1. O/Ru(0001) at θ = 1/4 ML, hcp hollow sites, (2×2), band of the C-C stretch of CH3 bonded to C (mixed with the skeletal bend at C bonded to three C and Pt; skeletal bend at Pt bonded to seven C and two Ru; one mode per cell) at the reacting site after the step Pt(MeCp)Me3 → Pt(MeCp)Me2* + Me*, 1.0 nm² cell: r2SCAN+rVV10 (remark: not checked against measurements; the product may have lower forms) surface-normal component of the infrared intensity per cell 0.2 km/mol
2. Ru monomer on Cu(100) with a quarter of the first-layer atoms replaced by Sn: r2SCAN+rVV10 (remark: this method missed its lab check on metal adatoms; a lower site may have been missed; the adatom is metastable, as it's lower once it enters or rearranges the surface; the adatom is partly embedded, or the surface buckles under it; the added element's arrangement is assumed) energy of adsorption from the free atom (negative for stable adsorption) -3.793 eV
3. gaseous BCl(NH2)2, name: diaminochloroborane: binary-encounter-Bethe (BEB) theory on G0W0 levels//ωB97X-D3(BJ) (remark: not checked against measurements) electron energy at the ionization cross section maximum 74 eV
4. unfunctionalized (10-10) face of ZnO in the wurtzite structure, surface Zn atom (bonded to 3 O, and to N of the adsorbate; 0.1 Å above the adsorbate-free surface's top heavy atom; one of 2 alike) beside the adsorbed product of the step N2H4 → NHNH2* + H* (N2H4 dissociates at a bond to H), coverage 0.75 per nm²: r2SCAN on r2SCAN+rVV10 geometries (remark: the product may have lower forms) Bader charge on Zn in the ground state 1.26 e, atoms-in-molecules (AIM) charge on Zn with the core vacancy present and its charge counted 1.84 e, range (max − min) of Zn 2p3/2 shifts over like atoms in the initial-state approximation 0.31 eV
5. diamond(111), with one H on each top C atom, etch step (*C)3CH + Br(g) → (*C)3C• + HBr(g) (Br• taking H), 0.88 nm² cell: RPBE//r2SCAN+rVV10 (remark: r2SCAN+rVV10 missed its lab check on barriers; no saddle was found; semilocal DFT tends to lower or remove radicals' barriers; the gas has taken charge in one state, which semilocal DFT tends to put too low) activation barrier relative to the adsorbed state 1.14 eV
6. Mg-Si co-doped wurtzite GaN with 16.7% Mg and 16.7% Si on the cation sites, (0001) film at +2% biaxial strain, one quasi-random Ga32Mg8Si8N48 cell, lowest unconstrained path found for polarization reversal in 48 formula units: LDA (remark: not checked against measurements) polarization switching barrier 93.0 meV per formula unit
7. the reaction Hf(NH3)I2* → Hf(NH3)I* + I* on Hf/N-terminated HfN(100): harmonic transition-state theory on r2SCAN+rVV10//rev-vdW-DF2 (remark: the same calculation in rev-vdW-DF2 missed its lab check on barriers) log10(kf/s⁻¹) at 200 °C 8.7, log10(kf/s⁻¹) at 300 °C 9.4, log10(kf/s⁻¹) at 400 °C 10.0
8. interstitial H near the Ge(001)/GeO2 interface, 0.3 Å into the amorphous GeO2 from interface 2, bonded to 1 O at charge +1, bonded to 1 Ge at charge -1, Fermi level at the VBM of Ge, against H2 molecules: r²SCAN (remark: one site in one model; its rebonding leaves an atom further out short of a bond; not checked against measurements) formation energy, charge state 0 1.05 eV, formation energy, charge state -1 1.21 eV
9. bare Ta(110) substrate, ordered monolayer of the carboxylic acid C12H22O2 (R-COOH → RCOO* + ½ H2, R = undec-10-enyl), 3.72 molecules per nm², 2 per cell: r2SCAN+rVV10 on rev-vdW-DF2 geometries (remark: not checked against measurements) φ (uncoated substrate) 5.01 eV
10. MgO, H_i-F_O associate, charge +1, spin 1/2, about C3v symmetry, nucleus: Mg with 1 H at 1.90 Å and 5 O at 1.99 to 2.16 Å, 1.9 Å from the atom with the most spin, mean of 3 alike: DD-PBE0 on HSE06 geometries (remark: this charge is never the stable one) e²qQ/h for ²⁵Mg 4.57 MHz, atomic spin population (Voronoi partitioning) 0.004 electrons
11. HfZrO4 (Pc, monoclinic), N_O-F_O associate, polar orthorhombic phase, Hf and Zr in alternate (001) planes, charge -1, spin 1/2, on the O site with 1 Hf and 2 Zr at a mean 2.11 Å and the O site with 2 Hf and 2 Zr at a mean 2.19 Å, about C1 symmetry, nucleus: N with 2 Zr at 2.09 to 2.21 Å and 2 Hf at 2.11 to 2.17 Å, part of the defect, 4.65 Å from the atom with the most spin: HSE06 ¹⁴N isotropic hyperfine coupling constant -0.03 MHz, nitrogen-14 anisotropic hyperfine parameter (A∥ − a)/2 0.03 MHz, ¹⁴N quadrupole coupling constant e²qQ/h 0.66 MHz, asymmetry of the EFG tensor 0.47, atomic spin population (Voronoi partitioning) 0.000 electrons
12. amorphous InGaZnO4 surface model (OH coverage = 6.9 nm⁻²), band of the O-H stretch of hydrogen-bonded OH bonded to Ga and In (one mode per cell) at the reacting site before the step O-H* + O-SiMe2(NMe2)* → (O)2SiMe2* + HNMe2 (earlier: SiMe2(NMe2)2 binds at O-H and loses NMe2 as HNMe2), 1.2 nm² cell: PBEsol (remark: such values missed their lab check in r2SCAN+rVV10; one small patch, and a learned potential made the glass) harmonic normal-mode frequency 2142 cm^-1